First-principles data

hexagonal Zr5BSb3 [P63/mcm] was studied in r²SCAN, where its net magnetization equals 0.00 μB/atom.
BaEuWO5 [Pnma] was studied in r²SCAN (remark: the magnetic order is undecided), where its net magnetization equals 0.88 μB/atom.
Within r²SCAN, monoclinic NbS2I2 [C2/m] is found to have a net magnetization of 0.00 μB/atom.
Within r²SCAN, orthorhombic Tl2WO6 [Pbcn] is found to have a net magnetization of 0.00 μB/atom.